compound & symmetry & theory & remark & mixing energy relative to In2O3 and Al2O3 in the Pbcn structure [meV/atom] \\
\hline
AlIn7O12 & P1 & DFT (PBEsol) & - & 24.79 \\
triclinic ordered Al0.75In1.25O3 & P1, triclinic & DFT (PBEsol) & doubtful: it includes the strain energy of another functional's geometry & 15.09 \\